Computed values

At the TPSS level, Sc3Hf2ZrIr6 (space group Cmmm, #65) (remark: doubtful: it includes the strain energy of another functional's geometry) shows an energy of mixing from ScHfIr2 and ScZrIr2 in the P4/mmm structure of 1.679 meV/atom.